With PET-OMAD-S (machine-learned potential), we obtain for YSn2 [Fddd] a volume of 27.5 A^3/atom. Calculations on a neutral vacancy on the Pd sublattice (V_Pd) (site 4 of 5) in Pd14SnTi [P4/mmm] (32 atoms per supercell) with r²SCAN yield an average outward relaxation of the first-neighbor shell around the defect of -0.053 Å and a largest displacement of a host atom of 0.067 Å. Calculations on Ag2In2SeTe3 [C2] with r²SCAN yield a ΔHf of -0.41 eV atom⁻¹. With mBEEF, we obtain for O6ThTiZr [Cm] (remark: doubtful: it includes the strain energy of another functional's geometry) a ΔHf of -3.73 eV atom⁻¹. With HSE06, we obtain for S incorporated on the F sublattice (S_F) (site 1 of 2) in CdF6Fr2K [I4/m] (1 out of 18) (remark: doubtful: it includes the strain energy of another functional's geometry) a substitution energy E_sub of 3.65 eV. With PBEsol, we obtain for Au4HfV(110) [P4/mmm] (9.8 Å thick film) a N(E) within ~0.2 eV of EF of 0.684 states/eV per atom, a spin polarization P close to the Fermi level of 28.43 % and a maximum site-projected spin moment of 1.868 μ_B. Calculations on Ru incorporated on the Fe sublattice (Ru_Fe) in FeIr3 [Pm-3m] (1 out of 8) with r²SCAN yield a N(E) within ~0.4 eV of EF of 0.860 states/eV per atom, a spin polarization P close to the Fermi level of 15.55 %, a net spin magnetic moment per cell of 26.88 μ_B and a maximum site-projected spin moment of 3.397 μ_B. With r²SCAN, we obtain for Y2Ni2Sn [P2/m] a volume of 20.2 A^3/atom. With HSE06, we obtain for AlAs2In3Sb2(11-20) [P3m1] (6.6 Å thick film) a calculated bandgap of 1.30 eV. Calculations on B substituting for Te in Zr5Te4 [I4/m] (1 in 12) with PBEsol yield a substitution energy E_sub of 2.92 eV. Calculations on BiIn2Ni2 [P3m1] with MACE-MPA-0 (machine-learned potential) yield a Hill shear modulus of 25.28 GPa, a VRH Young's modulus of 67.78 GPa, a C11 of 113.7 GPa, a C12 of 59.24 GPa, a C13 of 54.55 GPa and a C33 of 83.13 GPa. Calculations on CdZn26 [C2/m] with PBEsol yield a N(E) within ~0.4 eV of EF of 0.207 states/eV per atom. With HSE06, we obtain for the (10-10) surface of Hf6PtSe2 [P-62m] (6.4 Å film) a N(E) within ~0.2 eV of EF of 0.757 states/eV per atom. With r2SCAN+SOC, we obtain for Au3Bi2Sn2(110) [C2/m] (12.1 Å thick film) a N(E) within ~0.2 eV of EF of 0.411 states/eV per atom. With r²SCAN, we obtain for the (11-20) surface of NiAgF2 [R-3m] (8.7 Å film) a maximum site-projected spin moment of 1.740 μ_B. Calculations on IrTaZn2 [I-4m2] with r2SCAN+D3(BJ)+SOC yield a volume of 14.5 A^3/atom. Calculations on the (100) facet of sodium aluminum iodide (NaAlI4) [I-4] (17.8 Å thick film) with PBEsol+D3(BJ) yield an IP of 6.51 eV. Calculations on V substituting for Zn in rock-salt ZnO [Fm-3m] (12.5% V) with optPBE-vdW (remark: doubtful: the moment doesn't fit the electron count, so bands are partly filled on this k-mesh) yield a calculated largest energy gap near the Fermi level of 0.994 eV and a calculated electronic gap between occupied and empty levels of 0.000 eV. When undoped ZnO (phase not stated) is measured, the band gap is 3.37 eV (bulk literature value). With HSE06, we obtain for TiPdSi [P-62m] a N(E) within ~0.2 eV of EF of 0.394 states/eV per atom. With HSE03, we obtain for a neutral vacancy on the In sublattice (V_In) (next to 12 Cu, 3 Hf and 1 In) in Cu8HfIn3 [P1] (36 atoms per supercell) a N(E) within ~0.4 eV of EF of 0.229 states/eV per atom. Calculations on P substituting for C (next to 6 Ta) in Ta2Nb3C2N3 [P3m1] (1 in 8) with r²SCAN yield a N(E) within ~0.4 eV of EF of 0.426 states/eV per atom. With rev-vdW-DF2, we obtain for a neutral H interstitial (H_i) in BiCa2Pd3 [R-3m] (24 atoms per supercell) a N(E) within ~0.4 eV of EF of 0.440 states/eV per atom. With optB88-vdW, we obtain for α-tungsten monoboride(100) (7.8 Å thick film) a N(E) within ~0.2 eV of EF of 0.593 states/eV per atom. Calculations on the (001) surface of K2RuBr6 [C2/m] (11.8 Å film) with PBEsol+DMFT yield a largest persistent d-electron local moment in the paramagnet of 1.755 μ_B and a highest instantaneous on-site magnetic moment of the d electrons of 2.146 μ_B.